Computed values

Compound & Symmetry & Case & Theory & Result \\
\hline
monoclinic K2 Si1 Te4 Zn1 & C2 & - & DFT (r2SCAN) & mass per unit volume 3.92 g/cc; formation energy with respect to competing phases 19 meV per atom; crystal binding energy relative to isolated atoms 2.84 eV per atom \\
tetragonal BaF$_{2}$ (barium difluoride) & P4/nmm & - & DFT (PBE) & total magnetic moment per atom 0.00 μB per atom \\
rhombohedral Li1 Mg1 Mn3 O12 & R3 & no spin & DFT (PBE) & mean atomic volume 17.4 Å^3/atom \\
cubic LuHO (lutetium hydride oxide) & F$\bar{4}$3m & - & DFT (r2SCAN) & mass per unit volume 9.28 g/cc; formation energy with respect to competing phases -21 meV per atom \\
Ca4Co4O9 & P2/m & - & r2SCAN+U & mean atomic volume 12.8 Å^3/atom \\
tetragonal Br5 Cs2 Mn1 & P4/mmm & transition: Néel & r2SCAN linear response, Monte Carlo & T_N (linear response) 71 K \\
orthorhombic Fe3 Ni3 O8 & Imm2 & - & DFT (r2SCAN) & mass per unit volume 5.53 g/cc; formation energy with respect to competing phases 40 meV per atom; crystal binding energy relative to isolated atoms 5.05 eV per atom \\
tetragonal Bi1 Cd1 I1 O2 & P4mm & - & r2SCAN+D4 & total magnetic moment per atom 0.00 μB per atom \\